At the DFT-r2SCAN level, Pd2AuZn3 (space group No. 123) shows an absorption cross section per unit volume of a small sphere in water from 400 to 700 nm of 32 μm²/μm³ and an absorption cross section per unit volume of a small sphere in water from 700 to 1350 nm of 1.9 μm²/μm³. At the DFT-r2SCAN level, Ca5Ga5Sn (space group No. 187) shows an absorption cross section per unit volume of a small sphere in water from 400 to 700 nm of 15 μm²/μm³ and an absorption cross section per unit volume of a small sphere in water from 700 to 1350 nm of 4.0 μm²/μm³. At the DFT-r2SCAN level, Ta2VMo (space group P4/mmm) shows an absorption cross section per unit volume of a small sphere in water from 400 to 700 nm of 12 μm²/μm³ and an absorption cross section per unit volume of a small sphere in water from 700 to 1350 nm of 4.2 μm²/μm³. At the DFT-r2SCAN level, Nb3Mo5 (space group No. 229) shows an absorption cross section per unit volume of a small sphere in water from 400 to 700 nm of 11 μm²/μm³ and an absorption cross section per unit volume of a small sphere in water from 700 to 1350 nm of 3.8 μm²/μm³. At the DFT-r2SCAN level, Sr2AuZn (space group P21/m) shows an absorption cross section per unit volume of a small sphere in water from 400 to 700 nm of 43 μm²/μm³ and an absorption cross section per unit volume of a small sphere in water from 700 to 1350 nm of 5.5 μm²/μm³. At the r2SCAN+rVV10 level, Y2SnAs (space group No. 63) shows an absorption cross section per unit volume of a small sphere in water from 400 to 700 nm of 12 μm²/μm³ and an absorption cross section per unit volume of a small sphere in water from 700 to 1350 nm of 6.3 μm²/μm³. According to DFT-r2SCAN, MgRuSi (space group No. 69) has an absorption cross section per unit volume of a small sphere in water from 400 to 700 nm of 11 μm²/μm³ and an absorption cross section per unit volume of a small sphere in water from 700 to 1350 nm of 8.5 μm²/μm³. At the DFT-r2SCAN level, Nb4GaAlC2 (space group No. 187) shows an absorption cross section per unit volume of a small sphere in water from 400 to 700 nm of 11 μm²/μm³ and an absorption cross section per unit volume of a small sphere in water from 700 to 1350 nm of 5.6 μm²/μm³. At the DFT-r2SCAN level, CaMg3Ag2 (space group P6/mmm) shows an absorption cross section per unit volume of a small sphere in water from 400 to 700 nm of 26 μm²/μm³ and an absorption cross section per unit volume of a small sphere in water from 700 to 1350 nm of 2.6 μm²/μm³. At the DFT-r2SCAN level, Mg2IrGa3 (space group R-3m) shows an absorption cross section per unit volume of a small sphere in water from 400 to 700 nm of 15 μm²/μm³ and an absorption cross section per unit volume of a small sphere in water from 700 to 1350 nm of 4.7 μm²/μm³. At the r2SCAN+rVV10 level, Sn4SbTe7 (space group No. 164) shows an absorption cross section per unit volume of a small sphere in water from 400 to 700 nm of 10 μm²/μm³ and an absorption cross section per unit volume of a small sphere in water from 700 to 1350 nm of 4.3 μm²/μm³. At the DFT-r2SCAN level, LaRhZn2 (space group No. 59) shows an absorption cross section per unit volume of a small sphere in water from 400 to 700 nm of 17 μm²/μm³ and an absorption cross section per unit volume of a small sphere in water from 700 to 1350 nm of 5.6 μm²/μm³.